CrAlP in I4mm | r2SCAN+rVV10 | G 154 GPa | modulus of elasticity 355 GPa
PtSnS4 in P-3m1, (01-13) surface | r2SCAN+rVV10 | surface energy σ 0.7 J/m²
LiVRuSi in F-43m | DFT (r2SCAN) | mean atomic volume 12 Å³ per atom
Li$_4$Al$_3$Ge$_3$Nb$_5$O$_{25}$ in #1 | DFT (r2SCAN) | density ρ 4.36 g/cc | signed distance to the hull of all other phases (positive above) 132 meV per atom | cohesive energy per atom 5.85 eV/atom
WMoTc2 in Fm-3m, (311) surface | DFT (r2SCAN) | work function φ 4.2 eV
SnMoO$_2$S$_2$ in #156 | hybrid DFT (HSE06) | calculated direct gap E$_g$^dir 1.67 eV
FeCo$_6$Ni$_3$ in #123 | DFT (r2SCAN) | calculated band gap 0.0 eV
CuZnTiO$_4$ in #74 | r2SCAN+U | mean atomic volume 11 Å³ per atom